DFT results

Crystal, Symmetry, Case, Method, Remark, Surface formation energy [J m-2]
Sc16InGe7Se32 (111), P-43m, -, r²SCAN, -, 0.47
Ca2LaGe4, Immm, (110) surface, r²SCAN, -, 0.65
BaAgAs, P63/mmc, (10-12) surface, r²SCAN, -, 0.64
ordered TiGe0.25Si1.75 (012), I212121, -, r²SCAN, -, 1.85
Ta4Ga2N (041), Pbam, -, r2SCAN+rVV10, -, 2.71
Au3Sb(NO2)4(NO3)16 (11-1), P-1, -, r2SCAN+rVV10, -, 0.24
BaTeO4 (10-2), P21/c, -, r²SCAN, -, 0.60
YNiGa (201), Pnma, no spin, r²SCAN, -, 1.38
ordered Sn0.5Ge0.5O2 (201), P-421m, -, r²SCAN, -, 1.22
YPd2Cu2Ag (010), Imm2, -, r²SCAN, -, 1.52
Hf6Ir7Al16 (100), Fm-3m, -, r²SCAN, -, 2.08
BaSrZnTeO6 (331), F-43m, -, r²SCAN, perhaps lowered by a distortion, 1.22